I4/m Ti5Te4(110) on Fm-3m KCl(100) was studied in r²SCAN+rVV10, where its shortest nearest-neighbour distance across the interface equals 2.63 Å and its interface dipole potential equals 1.16 eV.